When MoGeSi [I4mm] is calculated with SCAN, the electronic DOS in a window of about ±0.4 eV centered on the Fermi energy is 0.147 states/eV per atom.

We ran DFT-PBE on Ga substituting for Cd in LiCd [P-6m2] (1 in 18) and found that its electronic DOS in a window of about ±0.4 eV centered on the Fermi energy is 0.386 states/eV per atom.